DFT (PBE) gives a neutral Cd-on-Se antisite in Cd3SeTe2 in P3m1 (24-atom cell) a mean outward shift of the defect site's first shell of neighbours of 0.174 Å and a largest shift of a host atom of 0.388 Å.
SevenNet-0+D3(BJ) (machine-learned potential) gives an atomically thin sheet of rhombohedral BiSbTe3 in R3m, rhombohedral (1 monolayer) a cleavage energy of 0.4 J/m2.
HSE06@PBE gives monoclinic GaAlS3 in C2/m, monoclinic a computed band gap of 2.6 eV.
DFT (PBEsol) predicts that a rhombohedral ordered Hf0.5Zr0.5C(10-10) slab in R-3m, rhombohedral (d_slab = 5.7 Å) has a surface energy of 4.0 J/m2.
DFT (PBE) gives orthorhombic ordered HgSe0.4Te0.6 in Imm2, orthorhombic a lattice constant a of 4.601 Å, a lattice constant b of 22.98 Å and a lattice constant c of 6.473 Å.
DFT (PBEsol) predicts that Ta at the Mo position in a sheet of molybdenum trioxide (MoO3) (Ta doping level: 25%) has a net spin moment of the cell of 1 μB and a largest spin moment on one atom of 0.530 μB.
DFT (PBE) gives In2AlGaO6 in Cm a computed band gap of 1.8 eV.
r2SCAN meta-GGA predicts that a B3 aluminum arsenide(110) slab (d_slab = 14.1 Å) has a surface energy of 0.9 J/m2.
DFT (PBEsol) gives the (001) surface of ZrAs2 in Pnma (18.0 Å film) (remark: doubtful) a density of states within about 0.2 eV of the Fermi level of 0.111 states/eV per atom.
DFT (PBE) predicts that trigonal Ti3Cr3Al2C4 in P3m1, trigonal has a density of states within about 0.4 eV of the Fermi level of 0.618 states/eV per atom, a spin polarisation near the Fermi level of 29.42 % and a largest spin moment on one atom of 1.460 μB.
DFT (PBEsol) predicts that monoclinic Ca2Si2AsP2Br3 in Cm, monoclinic has an energy of formation of -0.7 eV/atom.
DFT (PBEsol) predicts that a thin film exposing the (110) face of nickel monoaluminide (NiAl) (roughly 8 angstroms thick) has a work function of 4.8 eV.
DFT (PBEsol) predicts that Ga at the Be position in β-beryllium oxide (1 out of 16) has a net spin moment of the cell of 0.968 μB and a largest spin moment on one atom of 0.300 μB.
Experiment gives the (110) surface of GaAs (F-43m) a surface energy of 0.76 J/m² ((110) face, fracture surface energy). RPBE gives the (110) surface of zinc-blende GaAs in F-43m (10.1 Å film) (remark: doubtful: it includes the strain energy of another functional's geometry) a surface energy of 0.4 J/m2.
HSE06@PBE gives an orthorhombic Al3P2As(010) slab in Imm2, orthorhombic (d_slab = 17.8 Å) a computed band gap of 1.7 eV.
DFT (PBEsol) gives MgCdZn2Se3S in Cm a density of 4.677 g/cm³, a mean distance to the nearest neighbour of 2.425 Å, a lattice constant a of 15.01 Å, a lattice constant b of 4.060 Å, a lattice constant c of 7.063 Å and a β of the conventional cell of 117.7 °.
WC gives P substituting for Te in a sheet of In2TeSe (25% P) (remark: doubtful) an ionization energy of 5.4 eV.
PET-OMat-S (machine-learned potential) gives FeCoNi2 in P4mm a volume of 11 Å³/atom.
HSE06@PBE gives an atomically thin sheet of monoclinic germanium arsenide (number of layers: 2) an ionization energy of 5.1 eV.
DFT (PBE) gives LuSiGeNbO8 in I-4m2 a hole mass (harmonic mean over directions) of 5.750 m_e, a shear modulus (Hill average) of 87.34 GPa, a Young's modulus (Hill average) of 227.3 GPa, an elastic constant C11 of 342.6 GPa, an elastic constant C12 of 64.94 GPa and an elastic constant C13 of 130.6 GPa.
In experiments on the (001) surface of MgO (Fm-3m), the surface energy is 1.2 J/m² ((001) face, extrapolated to 0 K, cleavage or contact angle). PBEsol+D3(BJ) predicts that the (001) surface of MgO in Fm-3m (17.0 Å film) (remark: doubtful: it includes the strain energy of another functional's geometry) has a surface energy of 1.7 J/m2.
HSE06@PBE gives a scheelite-type hafnium germanate(001) slab (d_slab = 10.4 Å) a computed band gap of 5.6 eV.
PET-OMAD-S (machine-learned potential) predicts that a sheet of Ga6Te3SeS2 has an energy of formation of -0.4 eV/atom.
DFT-LDA predicts that an atomically thin sheet of monoclinic arsenic triselenide (As2Se3) in P21/c, monoclinic (number of layers: 2) has a hole mass (harmonic mean over directions) of 0.363 m_e.